Computed values

Task: estimate the GGA-PBEsol result for Mg₂Hg₃STe₄ (R3m, No. 160).
Answer: volume per atom 32 Å³ per atom

Q: What does PET-OMAD-S (machine-learned potential) give for La6P2SeS3 (C2)?
A: The isotropic aggregate VS is 2.135 km/s and the Debye temperature from elastic constants is 241.4 K.

Task: estimate the TASK result for Cs2SrCaI2Br4 (I4/mmm).
Answer: calculated E_gap 6.3 eV

Task: estimate the r²SCAN+rVV10 result for barium platinum fluoride (BaPtF) (R3̄m, No. 166) (remark: doubtful: it includes the strain energy of another functional's geometry).
Answer: enthalpy of formation -2.5 eV per atom

Q: What does MACE-MPA-0 (machine-learned potential) give for the Zr-Cd-Ga compound Zr₄CdGa (I422, No. 97)?
A: The Voigt–Reuss–Hill shear modulus is 27.41 GPa, the Young's modulus E in the Hill approximation is 74.56 GPa, the elastic tensor component C11 is 120.5 GPa, the elastic tensor component C12 is 96.27 GPa, the elastic tensor component C13 is 66.56 GPa and the elastic tensor component C33 is 109.3 GPa.

Task: estimate the r²SCAN result for YMgAl (P-62m).
Answer: ρ(300 K) 68 micro-ohm cm

Task: estimate the PET-OMat-S (machine-learned potential) result for CdAl₂Te₂Se₂ (C2, No. 5).
Answer: enthalpy of formation -0.6 eV per atom

Q: What does MACE-MPA-0 (machine-learned potential) give for gold mercury gallium telluride (AuHg₂GaTe₄) (I4̄2m, No. 121)?
A: The elastic tensor component C44 is 18.16 GPa, the Poisson's ratio (Hill) is 0.347, the longitudinal wave speed cL in a polycrystal is 2.761 km/s, the isotropic aggregate VS is 1.336 km/s and the Debye temperature from elastic constants is 137.7 K.

Q: What does DD-RSH-CAM give for MgScAlS4 (Imma)?
A: The calculated E_gap is 2.6 eV.

Q: What does HSE give for GaAl2InPAs3 (Pm)?
A: The average distance from Al to its 4 nearest neighbors is 2.451 Å and the average distance from In to its 4 nearest neighbors is 2.593 Å.

Task: estimate the MGGAC result for MnSnF6 (Fm-3m) (remark: not the ground state; doubtful).
Answer: hole effective mass (harmonic mean over directions) 2.202 m_e

Task: estimate the GGA-PBEsol result for Mn3FeAl4 (P4/mmm) (-1.5% biaxial strain in the (110) plane).
Answer: unit cell dimension a 2.825 Å, c-axis lattice parameter 12.01 Å, theoretical density 5.693 g/cc, average distance from each atom to its closest neighbor 2.461 Å, shortest Mn–neighbor distance in the first coordination shell 2.498 Å and maximum first-shell bond length around manganese 3.072 Å